Relaxed structures from a DFT study of La on Hf's site next to a vacancy of O in HfO2 (Pca21)

They can include metastable forms and reference structures, such as a clean host or a free molecule. Learned potentials proposed many of the starting structures, and made any amorphous part.

A periodic cell (Hf47LaO95, charge -1), relaxed in DD-r2SCAN (21.2% exact exchange):
143
Lattice="-5.2256 -10.0338 5.043 -5.2256 5.0169 -10.086 5.2256 -5.0169 -10.086" pbc="T T T"
Hf -0.168 -1.182 -17.639
O -1.384 -4.813 -16.395
O -1.391 0.204 -16.362
O -0.697 -2.154 -15.812
Hf -2.418 -6.165 -15.125
Hf 0.174 -3.852 -15.13
Hf -2.446 -1.169 -15.12
O -3.837 -5.21 -13.867
O -1.215 -4.804 -13.86
O -3.832 -0.192 -13.868
O -1.228 0.205 -13.858
O -1.903 -7.175 -13.317
O -4.537 -2.869 -13.305
O 0.68 -2.864 -13.306
O -1.93 -2.146 -13.296
O -4.47 -7.828 -13.052
Hf -2.781 -8.871 -12.579
Hf -0.176 -6.19 -12.603
Hf -5.412 -6.147 -12.582
Hf -2.784 -3.847 -12.6
Hf 2.427 -3.848 -12.619
Hf -0.176 -1.16 -12.612
Hf -2.785 1.173 -12.59
O 3.698 -4.97 -11.422
O -4.012 -10.236 -11.318
O -1.382 -9.847 -11.35
O -4.011 -5.206 -11.335
O 1.165 -5.192 -11.343
O -1.414 -4.826 -11.344
O -4.008 -0.204 -11.348
O -1.394 0.191 -11.344
O -0.695 -7.174 -10.782
O -5.935 -7.149 -10.768
O -3.304 -2.862 -10.781
O 1.987 -2.871 -10.783
O -5.916 -2.163 -10.802
O -0.677 -2.154 -10.79
O -3.295 2.125 -10.754
O -3.264 -7.921 -10.675
Hf -2.458 -11.191 -10.09
Hf -5.066 -8.854 -10.087
Hf 0.166 -8.881 -10.095
Hf -2.445 -6.187 -10.07
Hf 2.746 -6.233 -10.064
Hf -5.06 -3.845 -10.072
Hf 0.165 -3.85 -10.081
Hf -2.439 -1.169 -10.083
Hf -5.055 1.161 -10.075
O -3.857 -10.235 -8.817
O -1.26 -9.803 -8.845
O -3.835 -5.21 -8.822
O 1.35 -5.229 -8.825
O -6.446 -4.827 -8.826
O -1.221 -4.813 -8.826
O -3.823 -0.209 -8.825
O -6.435 0.169 -8.83
O -1.218 0.192 -8.829
O 3.882 -4.946 -8.741
O -1.942 -12.174 -8.282
O 0.685 -7.883 -8.277
O 3.316 -7.251 -8.271
O -7.16 -7.163 -8.253
O -4.522 -2.865 -8.267
O 0.724 -2.85 -8.279
O -7.123 -2.17 -8.295
O -1.905 -2.161 -8.274
O -4.559 -7.875 -8.249
O -1.93 -7.138 -8.23
O -4.535 2.132 -8.249
Hf -0.225 -11.176 -7.57
Hf 2.43 -8.892 -7.562
Hf -2.808 -8.847 -7.585
Hf -0.171 -6.191 -7.557
Hf -8.012 -3.852 -7.56
Hf -2.776 -3.852 -7.561
Hf 2.441 -3.871 -7.571
Hf -5.386 -1.174 -7.562
Hf -0.161 -1.163 -7.568
Hf -2.778 1.168 -7.564
Hf -5.404 -6.175 -7.549
O -9.154 -5.297 -6.362
O -4.02 -10.212 -6.309
O 1.205 -10.218 -6.313
O -1.414 -9.795 -6.333
O -3.997 -5.211 -6.307
O 1.225 -5.21 -6.304
O -6.593 -4.793 -6.301
O -1.384 -4.82 -6.305
O -3.995 -0.192 -6.308
O -1.387 0.195 -6.309
O -3.294 -2.867 -5.753
O 1.92 -2.85 -5.763
O -8.422 -2.783 -5.822
O -0.686 -2.156 -5.759
O -3.316 -7.874 -5.741
O 1.913 -7.879 -5.741
O -5.932 -7.161 -5.742
O -0.687 -7.169 -5.728
O -5.865 -2.117 -5.726
O -3.308 2.152 -5.739
La -0.014 -13.678 -5.059
Hf -2.45 -11.154 -5.086
Hf 0.164 -8.882 -5.042
Hf -5.068 -8.849 -5.04
Hf -7.702 -6.156 -5.04
Hf -2.44 -6.187 -5.045
Hf -5.056 -3.843 -5.041
Hf 0.173 -3.843 -5.039
Hf -2.437 -1.173 -5.043
O -3.839 -10.217 -3.773
O -1.257 -9.809 -3.781
O -3.83 -5.209 -3.795
O -6.44 -4.824 -3.788
O -1.212 -4.83 -3.792
O -3.836 -0.207 -3.787
O -1.226 0.196 -3.794
O -9.031 -5.246 -3.712
O -1.825 -12.272 -3.361
O -1.904 -2.188 -3.263
O -4.532 -7.871 -3.226
O -7.136 -7.184 -3.213
O -1.931 -7.157 -3.213
O -4.526 -2.865 -3.219
O 0.699 -2.865 -3.226
Hf -2.797 -8.854 -2.515
Hf -5.404 -6.184 -2.526
Hf -0.168 -6.188 -2.524
Hf -2.779 -3.859 -2.534
Hf -0.17 -1.173 -2.506
O -4.013 -10.221 -1.266
O -1.412 -9.834 -1.256
O -4.005 -5.225 -1.277
O -1.391 -4.826 -1.268
O -3.317 -7.879 -0.682
O -5.926 -7.164 -0.693
O -3.323 -2.881 -0.727
O -0.694 -2.179 -0.694
Hf -2.459 -11.197 0.018
Hf -5.068 -8.861 0.013
Hf -2.435 -6.186 -0.002
O -3.849 -10.213 1.234
O -3.824 -5.204 1.235
O -4.576 -7.896 1.889

A periodic cell (Hf47LaO95, charge +1), relaxed in r2SCAN:
143
Lattice="-5.2462 -10.0603 5.0588 -5.2462 5.0301 -10.1176 5.2462 -5.0301 -10.1176" pbc="T T T"
Hf -0.154 -1.152 -17.686
O -1.393 -4.815 -16.447
O -1.404 0.201 -16.433
O -3.304 -2.88 -15.865
O -0.679 -2.15 -15.864
Hf -2.45 -6.178 -15.181
Hf 0.163 -3.839 -15.18
Hf -2.451 -1.175 -15.171
O -3.853 -5.23 -13.916
O -1.219 -4.819 -13.919
O -3.803 -0.155 -13.92
O -1.202 0.186 -13.903
O -4.538 -2.88 -13.375
O -4.56 -7.896 -13.325
O -1.971 -7.161 -13.345
O 0.704 -2.898 -13.344
O -1.921 -2.162 -13.339
Hf -2.8 -3.861 -12.652
Hf -2.785 -8.878 -12.626
Hf -5.423 -6.188 -12.645
Hf -0.22 -6.187 -12.644
Hf 2.451 -3.894 -12.627
Hf -0.163 -1.181 -12.644
Hf -2.786 1.156 -12.649
O -4.019 -10.256 -11.364
O -1.4 -9.878 -11.376
O 1.241 -5.258 -11.396
O -4.026 -5.23 -11.387
O -1.404 -4.816 -11.376
O 3.91 -4.818 -11.383
O -3.996 -0.199 -11.396
O -1.415 0.207 -11.389
O -3.408 2.24 -10.897
O -3.325 -7.905 -10.804
O -5.945 -7.196 -10.813
O -0.722 -7.204 -10.841
O -3.323 -2.868 -10.827
O 1.932 -2.89 -10.832
O -5.962 -2.229 -10.828
O -0.691 -2.155 -10.798
Hf -5.083 1.144 -10.151
Hf -2.44 -11.249 -10.126
Hf -5.074 -8.892 -10.108
Hf 0.152 -8.898 -10.082
Hf -2.457 -6.206 -10.12
Hf 2.797 -6.159 -10.056
Hf -5.069 -3.876 -10.111
Hf 0.164 -3.868 -10.118
Hf -2.452 -1.178 -10.12
O -3.837 -5.235 -8.854
O -1.231 -4.828 -8.854
O -3.864 -0.171 -8.892
O -6.493 0.219 -8.854
O -1.231 0.195 -8.864
O -3.832 -10.288 -8.835
O -1.239 -9.909 -8.836
O 1.387 -5.218 -8.847
O -6.447 -4.841 -8.841
O 4.037 -4.828 -8.842
O -1.882 -12.341 -8.353
O -4.552 2.202 -8.361
O -4.563 -7.913 -8.282
O -7.214 -7.197 -8.296
O -1.937 -7.207 -8.31
O 3.334 -7.168 -8.267
O -4.545 -2.862 -8.283
O 0.685 -2.87 -8.291
O -7.185 -2.15 -8.314
O -1.956 -2.129 -8.252
O 0.646 -7.95 -8.199
Hf -2.806 1.222 -7.651
Hf -0.166 -11.244 -7.582
Hf -2.8 -8.899 -7.583
Hf 2.439 -8.882 -7.598
Hf -5.412 -6.21 -7.585
Hf -0.194 -6.223 -7.576
Hf -2.79 -3.872 -7.591
Hf 2.452 -3.856 -7.577
Hf -7.988 -3.825 -7.57
Hf -5.449 -1.168 -7.619
Hf -0.163 -1.172 -7.595
O -4.028 -5.205 -6.353
O -4.031 -0.175 -6.388
O -1.395 0.271 -6.356
O -4.035 -10.267 -6.307
O 1.225 -10.264 -6.325
O -1.414 -9.889 -6.329
O 1.225 -5.251 -6.334
O -9.211 -5.175 -6.259
O -6.64 -4.839 -6.314
O -1.413 -4.845 -6.34
O -3.331 -7.907 -5.764
O -5.963 -7.203 -5.769
O -0.716 -7.216 -5.774
O 1.916 -2.866 -5.77
O -8.562 -2.841 -5.758
O -5.955 -2.161 -5.815
O -0.755 -2.167 -5.767
O -3.331 2.16 -5.808
O -0.7 -12.206 -5.747
O -3.282 -2.877 -5.677
Hf -2.513 -1.058 -5.273
Hf 0.168 -8.898 -5.077
Hf -5.086 -3.86 -5.061
Hf 0.171 -3.875 -5.115
Hf 0.183 -13.862 -5.017
Hf -2.463 -11.232 -5.049
Hf -5.075 -8.885 -5.049
Hf -7.674 -6.187 -5.034
Hf -2.467 -6.211 -5.044
O -1.113 -4.961 -3.879
O -3.85 -10.267 -3.777
O -1.23 -9.862 -3.798
O -3.917 -5.289 -3.849
O -9.083 -5.213 -3.771
O -6.479 -4.801 -3.782
O -3.795 -0.226 -3.834
O -1.245 -0.186 -3.778
O -7.152 -7.175 -3.252
O 0.499 -2.858 -3.267
O -4.624 -2.774 -3.312
O -1.931 -12.228 -3.233
O -4.561 -7.918 -3.216
O -1.943 -7.202 -3.208
Hf -2.804 -8.893 -2.518
Hf -5.372 -6.171 -2.529
Hf -0.147 -6.244 -2.529
La -2.633 -3.656 -2.532
Hf 0.036 -1.092 -2.43
O -1.412 -9.881 -1.264
O -4.048 -10.273 -1.232
O -4.02 -5.221 -1.23
O -1.294 -4.943 -1.211
O -0.86 -2.256 -0.924
O -3.35 -7.926 -0.675
O -5.928 -7.202 -0.694
O -3.386 -2.819 -0.444
Hf -2.443 -11.237 -0.004
Hf -5.069 -8.885 0.026
Hf -2.463 -6.204 -0.017
O -3.783 -10.237 1.3
O -3.86 -5.267 1.284
O -4.579 -7.967 1.87

A periodic cell (Hf47LaO95, net moment 1 μB), relaxed in r2SCAN:
143
Lattice="-5.2462 -10.0603 5.0588 -5.2462 5.0301 -10.1176 5.2462 -5.0301 -10.1176" pbc="T T T"
Hf -0.159 -1.161 -17.689
O -1.398 -4.82 -16.437
O -1.402 0.202 -16.435
O -3.304 -2.878 -15.859
O -0.679 -2.151 -15.864
Hf -2.454 -6.191 -15.18
Hf 0.172 -3.85 -15.179
Hf -2.446 -1.173 -15.17
O -3.853 -5.231 -13.915
O -1.222 -4.82 -13.917
O -3.796 -0.164 -13.913
O -1.202 0.192 -13.906
O -4.539 -2.883 -13.371
O -4.564 -7.903 -13.338
O -1.979 -7.156 -13.338
O 0.7 -2.876 -13.347
O -1.923 -2.16 -13.337
Hf -2.797 -3.861 -12.653
Hf -2.79 -8.879 -12.638
Hf -5.419 -6.194 -12.65
Hf -0.208 -6.181 -12.644
Hf 2.452 -3.867 -12.639
Hf -0.165 -1.171 -12.645
Hf -2.79 1.167 -12.644
O -4.021 -10.254 -11.372
O -1.407 -9.869 -11.381
O -4.024 -5.231 -11.389
O 1.228 -5.237 -11.386
O -1.407 -4.813 -11.374
O 3.875 -4.821 -11.388
O -3.989 -0.207 -11.39
O -1.405 0.208 -11.389
O -3.366 2.195 -10.85
O -3.326 -7.902 -10.809
O -5.941 -7.193 -10.816
O -0.719 -7.199 -10.838
O -3.319 -2.87 -10.828
O 1.93 -2.88 -10.819
O -5.954 -2.23 -10.827
O -0.689 -2.153 -10.805
Hf -2.445 -11.237 -10.122
Hf -5.073 -8.889 -10.111
Hf 0.158 -8.896 -10.087
Hf -2.454 -6.204 -10.121
Hf 2.796 -6.162 -10.071
Hf -5.068 -3.876 -10.112
Hf 0.165 -3.862 -10.113
Hf -2.449 -1.175 -10.122
Hf -5.08 1.149 -10.14
O -3.839 -5.233 -8.857
O -1.227 -4.832 -8.854
O -3.856 -0.184 -8.873
O -1.229 0.194 -8.867
O -3.836 -10.267 -8.843
O -1.235 -9.884 -8.841
O 1.391 -5.22 -8.843
O -6.457 -4.839 -8.848
O 4.033 -4.828 -8.846
O -6.484 0.216 -8.838
O -1.913 -12.26 -8.307
O -4.559 -7.906 -8.283
O -7.201 -7.194 -8.297
O -1.938 -7.198 -8.305
O 3.329 -7.167 -8.263
O -4.546 -2.864 -8.286
O 0.689 -2.871 -8.283
O -7.179 -2.158 -8.305
O -1.938 -2.146 -8.272
O -4.556 2.186 -8.331
O 0.65 -7.942 -8.195
Hf -0.168 -11.236 -7.586
Hf -2.796 -8.892 -7.583
Hf 2.445 -8.88 -7.592
Hf -5.416 -6.205 -7.587
Hf -0.189 -6.216 -7.575
Hf -2.794 -3.865 -7.588
Hf 2.452 -3.856 -7.579
Hf -8.015 -3.838 -7.581
Hf -5.436 -1.167 -7.6
Hf -0.168 -1.165 -7.596
Hf -2.801 1.2 -7.624
O -4.028 -5.213 -6.356
O -4.028 -0.19 -6.351
O -1.391 0.241 -6.359
O -4.029 -10.261 -6.313
O 1.225 -10.266 -6.319
O -1.409 -9.878 -6.326
O -9.262 -5.213 -6.298
O 1.226 -5.245 -6.326
O -6.656 -4.844 -6.321
O -1.408 -4.834 -6.335
O -0.697 -12.212 -5.751
O -3.326 -7.904 -5.759
O -5.955 -7.197 -5.767
O -0.713 -7.212 -5.774
O -8.566 -2.863 -5.759
O 1.93 -2.87 -5.764
O -5.965 -2.167 -5.806
O -0.715 -2.151 -5.756
O -3.324 2.162 -5.789
O -3.29 -2.881 -5.706
Hf -2.466 -1.099 -5.164
Hf -2.458 -11.23 -5.054
Hf 0.17 -8.895 -5.076
Hf -5.084 -3.863 -5.065
Hf 0.179 -3.869 -5.094
Hf 0.176 -13.889 -5.039
Hf -5.075 -8.882 -5.05
Hf -7.691 -6.197 -5.043
Hf -2.463 -6.206 -5.044
O -3.924 -5.298 -3.853
O -1.101 -4.965 -3.874
O -3.847 -10.265 -3.787
O -1.224 -9.864 -3.799
O -9.091 -5.22 -3.785
O -6.489 -4.804 -3.788
O -3.811 -0.19 -3.811
O -1.212 0.1 -3.815
O -4.645 -2.773 -3.325
O -1.931 -12.225 -3.232
O -4.566 -7.922 -3.208
O -7.161 -7.181 -3.246
O -1.938 -7.202 -3.215
O 0.572 -2.865 -3.242
Hf -2.798 -8.891 -2.522
Hf -5.382 -6.168 -2.532
Hf -0.142 -6.242 -2.519
La -2.624 -3.648 -2.547
Hf -0.077 -1.092 -2.515
O -1.406 -9.882 -1.268
O -4.033 -10.269 -1.25
O -4.041 -5.238 -1.215
O -1.287 -4.944 -1.196
O -0.819 -2.245 -0.876
O -3.324 -7.914 -0.691
O -5.942 -7.193 -0.692
O -3.386 -2.816 -0.45
Hf -2.444 -11.233 -0.006
Hf -5.071 -8.876 -0.003
Hf -2.46 -6.203 -0.008
O -3.809 -10.244 1.278
O -3.851 -5.25 1.289
O -4.562 -7.928 1.847

A periodic cell (Hf47LaO95, charge -1), relaxed in r2SCAN:
143
Lattice="-5.2462 -10.0603 5.0588 -5.2462 5.0301 -10.1176 5.2462 -5.0301 -10.1176" pbc="T T T"
Hf -0.169 -1.186 -17.695
O -1.394 -4.824 -16.444
O -1.4 0.207 -16.41
O -0.698 -2.161 -15.86
Hf -2.427 -6.181 -15.174
Hf 0.176 -3.863 -15.179
Hf -2.455 -1.173 -15.169
O -3.848 -5.225 -13.909
O -1.215 -4.815 -13.901
O -3.842 -0.194 -13.91
O -1.228 0.207 -13.899
O -1.912 -7.195 -13.359
O -4.556 -2.876 -13.347
O 0.681 -2.871 -13.347
O -1.939 -2.153 -13.338
O -4.489 -7.846 -13.095
Hf 2.437 -3.857 -12.661
Hf -0.177 -1.163 -12.654
Hf -2.794 -8.893 -12.621
Hf -5.436 -6.161 -12.626
Hf -0.177 -6.206 -12.645
Hf -2.796 -3.857 -12.641
Hf -2.796 1.176 -12.632
O 3.71 -4.983 -11.457
O -4.032 -10.264 -11.353
O -1.392 -9.87 -11.384
O -4.031 -5.222 -11.369
O 1.166 -5.206 -11.376
O -1.424 -4.837 -11.377
O -4.028 -0.206 -11.382
O -1.404 0.192 -11.377
O -5.957 -7.169 -10.801
O -0.696 -7.193 -10.816
O -3.315 -2.869 -10.815
O 2.003 -2.877 -10.816
O -5.938 -2.169 -10.836
O -0.677 -2.16 -10.823
O -3.306 2.131 -10.786
O -3.277 -7.94 -10.71
Hf -2.467 -11.221 -10.125
Hf -5.086 -8.877 -10.121
Hf 0.167 -8.904 -10.131
Hf -2.455 -6.203 -10.104
Hf 2.757 -6.249 -10.098
Hf -5.079 -3.855 -10.107
Hf 0.166 -3.861 -10.114
Hf -2.448 -1.172 -10.117
Hf -5.074 1.164 -10.109
O -1.261 -9.824 -8.872
O 1.36 -5.245 -8.851
O -6.466 -4.838 -8.852
O -1.221 -4.824 -8.852
O -3.833 -0.212 -8.85
O -6.456 0.171 -8.855
O -1.219 0.195 -8.854
O -3.867 -10.265 -8.843
O -3.845 -5.225 -8.848
O 3.902 -4.957 -8.766
O -1.95 -12.204 -8.304
O -4.577 -7.895 -8.274
O 0.686 -7.904 -8.303
O 3.327 -7.271 -8.295
O -7.19 -7.182 -8.278
O -1.939 -7.158 -8.256
O -4.541 -2.872 -8.293
O 0.725 -2.856 -8.305
O -7.153 -2.176 -8.321
O -1.914 -2.168 -8.299
O -4.554 2.139 -8.274
Hf -0.225 -11.202 -7.601
Hf -2.819 -8.872 -7.61
Hf 2.439 -8.917 -7.588
Hf -5.426 -6.192 -7.576
Hf -0.173 -6.209 -7.583
Hf -8.043 -3.862 -7.587
Hf -2.788 -3.862 -7.587
Hf 2.45 -3.881 -7.597
Hf -5.408 -1.178 -7.587
Hf -0.162 -1.166 -7.593
Hf -2.79 1.171 -7.59
O -1.424 -9.825 -6.352
O -9.192 -5.315 -6.38
O -4.041 -10.24 -6.326
O 1.206 -10.248 -6.332
O -4.017 -5.227 -6.325
O 1.225 -5.226 -6.322
O -6.623 -4.803 -6.319
O -1.394 -4.832 -6.323
O -4.015 -0.194 -6.326
O -1.397 0.198 -6.326
O -3.328 -7.894 -5.757
O 1.921 -7.9 -5.758
O -5.955 -7.18 -5.759
O -3.306 -2.874 -5.771
O 1.929 -2.858 -5.779
O -8.456 -2.79 -5.841
O -0.687 -2.162 -5.777
O -3.319 2.158 -5.755
O -0.69 -7.191 -5.746
O -5.888 -2.125 -5.745
La -0.013 -13.714 -5.077
Hf -2.462 -11.182 -5.1
Hf -5.088 -8.872 -5.058
Hf 0.165 -8.909 -5.06
Hf -7.732 -6.171 -5.06
Hf -2.449 -6.204 -5.063
Hf -5.075 -3.853 -5.06
Hf 0.174 -3.854 -5.057
Hf -2.445 -1.176 -5.061
O -3.851 -10.246 -3.782
O -1.261 -9.828 -3.79
O -3.841 -5.224 -3.806
O -6.462 -4.835 -3.799
O -1.212 -4.841 -3.802
O -3.847 -0.21 -3.797
O -1.226 0.199 -3.803
O -9.065 -5.258 -3.725
O -1.838 -12.302 -3.367
O -1.913 -2.195 -3.273
O -4.552 -7.89 -3.236
O -7.167 -7.202 -3.221
O -1.941 -7.174 -3.22
O -4.546 -2.872 -3.229
O 0.7 -2.872 -3.235
Hf -2.81 -8.876 -2.525
Hf -5.427 -6.199 -2.537
Hf -0.169 -6.204 -2.535
Hf -2.791 -3.87 -2.546
Hf -0.171 -1.176 -2.516
O -4.033 -10.249 -1.268
O -1.421 -9.858 -1.258
O -4.025 -5.24 -1.28
O -1.401 -4.836 -1.271
O -3.329 -7.899 -0.682
O -5.947 -7.182 -0.693
O -3.333 -2.887 -0.73
O -0.694 -2.184 -0.694
Hf -2.467 -11.227 0.015
Hf -5.088 -8.885 0.01
Hf -2.443 -6.202 -0.005
O -3.86 -10.241 1.239
O -3.837 -5.221 1.24
O -4.597 -7.917 1.899
